DFT results

an additional F atom in a-Ru70Ta30 (multi-cell average, minimum-energy site) was studied in r2SCAN (remark: a most stable site has a host atom moved to another place, and a lower one may have been missed; a learned potential made the glass), where its F–host nearest-neighbor distance equals 2.15 Å and its first-shell coordination number of F equals 4.3.